Computed values

| formula | theory | result |
|---|---|---|
| Pmc21 ScAlN2(010) [wurtzite (10-10)] on R-3m SrZrN2(10-14) | r2SCAN+rVV10 with HSE06 band edges | valence offset (film less substrate) -0.58 eV; conduction offset (film less substrate) 2.48 eV |
| ZrSi(210) covered by Cr(110) | r2SCAN+rVV10 | work of separation 3.37 J/m²; work of adhesion (at most twice the metal's surface energy) 3.37 J/m²; contact angle 86 degrees; spacing 2.01 Å |